Q: What does r²SCAN with a full core hole give for an O atom (neighbours Zn at 1.90 Å (which has 4 O), Zn at 1.97 Å (5 O), In at 2.11 Å (6 O), Zn at 2.26 Å (5 O)) in amorphous InGaZnO4 (defect-free, quenched sample 3, 1 eV broadening, energy scale calibrated to ZnO's measured peak) (remark: not checked against measurements; a learned potential made the glass)?
A: The oxygen K-edge photoabsorption cross section at peak 1 of 2 is 0.92 Mb and the peak absorption cross section at the oxygen K edge (2nd peak out of 2) is 1.08 Mb.